Within r2SCAN+rVV10, Nb2Se5 in P21/m (remark: the magnetic order is undecided) is found to have a maximum atomic magnetic moment μ_max of 0.54 μ_B, a saturation magnetic polarisation Js of 0.06 T, a spin polarization ratio at the Fermi energy (absolute value) of 51 % and an energy gain of the FM state over the most stable alternative spin configuration of 0.0 meV per magnetic atom.